Calculated properties

1T-VS2, W incorporated on the vanadium sublattice (W(V)), on 1 of 9 sublattice sites by rVV10 -> density of states within about 0.4 eV of the Fermi energy 0.598 states/eV per atom, total spin magnetic moment of the cell 0.000 μ_B, maximum spin magnetic moment on a single atom 0.000 μ_B
Sr2AgGa3 (space group Fmmm) by r²SCAN -> density of states within about 0.4 eV of the Fermi energy 0.542 states/eV per atom
InGaAs2 (space group Amm2) by DFT-LDA -> density of states within about 0.4 eV of the Fermi energy 0.348 states/eV per atom
MgScGa6 (space group P4/mmm) by r²SCAN -> density of states within about 0.4 eV of the Fermi energy 0.373 states/eV per atom
MnZnSnSe4 (space group Imma) by DFT-LDA -> density of states within about 0.4 eV of the Fermi energy 0.329 states/eV per atom, spin polarization near EF 36.23 %, maximum spin magnetic moment on a single atom 4.437 μ_B
BaPd2Al (space group R-3m) by HSE12 -> density of states within about 0.4 eV of the Fermi energy 0.387 states/eV per atom
Ti8C5 (space group R-3m), Gd incorporated on the Ti sublattice (GdTi) (3-fold site), on 1 of 16 sublattice sites by HSE -> density of states within about 0.4 eV of the Fermi energy 0.366 states/eV per atom, spin polarization near EF -0.23 %, total spin magnetic moment of the cell 7.796 μ_B, maximum spin magnetic moment on a single atom 7.069 μ_B
AgCu2 (space group I4/mmm) by HISS -> density of states within about 0.4 eV of the Fermi energy 0.206 states/eV per atom